Simulation summary

Ni₂Sc₆Si (No. 71) by r²SCAN → plasma frequency 1.47 eV, rms Fermi velocity 1.61 ×10⁵ m/s, resistivity times mean free path 40.6 ×10⁻¹⁶ Ω m², lowest plasma frequency 1.38 eV, highest plasma frequency 1.52 eV, resistivity times mean free path along best axis 38.6 ×10⁻¹⁶ Ω m²
Al₆ThY (No. 187) by r²SCAN → plasma frequency 2.90 eV, rms Fermi velocity 6.21 ×10⁵ m/s, resistivity times mean free path 38.3 ×10⁻¹⁶ Ω m², lowest plasma frequency 2.11 eV, highest plasma frequency 4.04 eV, resistivity times mean free path along best axis 22.3 ×10⁻¹⁶ Ω m²
Hg₃NaCs₄F₁₂ (No. 229) by r²SCAN → plasma frequency 1.27 eV, rms Fermi velocity 2.07 ×10⁵ m/s, resistivity times mean free path 67.9 ×10⁻¹⁶ Ω m², spin polarisation of current -100 %
Al₂AuPd₃ (No. 11) by r²SCAN → plasma frequency 4.39 eV, rms Fermi velocity 7.03 ×10⁵ m/s, resistivity times mean free path 19.0 ×10⁻¹⁶ Ω m², lowest plasma frequency 3.64 eV, highest plasma frequency 5.21 eV, resistivity times mean free path along best axis 14.4 ×10⁻¹⁶ Ω m²
In₂Au₄Ba (No. 139) by r²SCAN → plasma frequency 4.85 eV, rms Fermi velocity 7.72 ×10⁵ m/s, resistivity times mean free path 17.2 ×10⁻¹⁶ Ω m², lowest plasma frequency 4.61 eV, highest plasma frequency 4.96 eV, resistivity times mean free path along best axis 15.9 ×10⁻¹⁶ Ω m²
Cu₂Ti (No. 139) by r²SCAN → plasma frequency 2.88 eV, rms Fermi velocity 3.70 ×10⁵ m/s, resistivity times mean free path 22.4 ×10⁻¹⁶ Ω m², lowest plasma frequency 2.05 eV, highest plasma frequency 3.21 eV, resistivity times mean free path along best axis 17.6 ×10⁻¹⁶ Ω m²
PdY₂S (No. 63) by r²SCAN → plasma frequency 3.63 eV, rms Fermi velocity 5.06 ×10⁵ m/s, resistivity times mean free path 20.5 ×10⁻¹⁶ Ω m², lowest plasma frequency 1.71 eV, highest plasma frequency 4.30 eV, resistivity times mean free path along best axis 14.8 ×10⁻¹⁶ Ω m²
ZrInBi2 (P4/mmm) by r²SCAN+rVV10 → plasma frequency 6.19 eV, rms Fermi velocity 9.57 ×10⁵ m/s, resistivity times mean free path 12.9 ×10⁻¹⁶ Ω m², lowest plasma frequency 5.36 eV, highest plasma frequency 7.59 eV, resistivity times mean free path along best axis 8.62 ×10⁻¹⁶ Ω m²
InNi₂Mg₃La₂ (No. 8) by r²SCAN → plasma frequency 2.58 eV, rms Fermi velocity 3.65 ×10⁵ m/s, resistivity times mean free path 28.4 ×10⁻¹⁶ Ω m², lowest plasma frequency 1.79 eV, highest plasma frequency 3.31 eV, resistivity times mean free path along best axis 18.3 ×10⁻¹⁶ Ω m²
Ti2NbZn3 (P4/mmm) by r²SCAN → plasma frequency 4.69 eV, rms Fermi velocity 5.22 ×10⁵ m/s, resistivity times mean free path 12.2 ×10⁻¹⁶ Ω m², lowest plasma frequency 3.08 eV, highest plasma frequency 5.31 eV, resistivity times mean free path along best axis 9.54 ×10⁻¹⁶ Ω m²
PdAl5 (I4/mcm) by r²SCAN → plasma frequency 4.21 eV, rms Fermi velocity 7.43 ×10⁵ m/s, resistivity times mean free path 21.6 ×10⁻¹⁶ Ω m², lowest plasma frequency 3.50 eV, highest plasma frequency 5.36 eV, resistivity times mean free path along best axis 13.9 ×10⁻¹⁶ Ω m²
Ag₆BaCl₁₂ (No. 148) by r²SCAN+rVV10 → plasma frequency 1.39 eV, rms Fermi velocity 1.67 ×10⁵ m/s, resistivity times mean free path 45.1 ×10⁻¹⁶ Ω m², lowest plasma frequency 1.06 eV, highest plasma frequency 1.53 eV, resistivity times mean free path along best axis 38.1 ×10⁻¹⁶ Ω m²